Simulation summary

NiPd2Ga8 [C2/m, #12] by r2SCAN -> spectral reflectance R(λ) at 450 nm 65 %, spectral reflectance R(λ) at 550 nm 68 %, spectral reflectance R(λ) at 633 nm 69 %, spectral reflectance R(λ) at 650 nm 70 %
β-Nb2N [P-31m] by r2SCAN -> plasma frequency 3.88 eV, root mean square (RMS) electron velocity on the Fermi surface 4.56 ×10⁵ m/s, ρ·λ 15.2 ×10⁻¹⁶ Ω m², minimum plasma frequency 3.55 eV, largest intraband plasma frequency 4.48 eV, figure of merit ρλ along the optimal transport axis 11.8 ×10⁻¹⁶ Ω m²
SrFe2Rh3 [P6/mmm, #191] by r2SCAN -> unscreened Drude plasma frequency ħω_p 3.65 eV, lowest unscreened intraband plasma energy over electric-field directions 3.11 eV, lowest plasmon excitation energy 9.03 eV, negative of the ratio of the real to the imaginary part of the permittivity at 633 nm 0.15, solar absorptance at zero transmittance 37 %, visible light transmittance of a 10 nm film 16 %
Ag2Zn [C2/c, #15] by r2SCAN -> spectral reflectance R(λ) at 450 nm 79 %, spectral reflectance R(λ) at 550 nm 85 %, spectral reflectance R(λ) at 633 nm 89 %, spectral reflectance R(λ) at 650 nm 90 %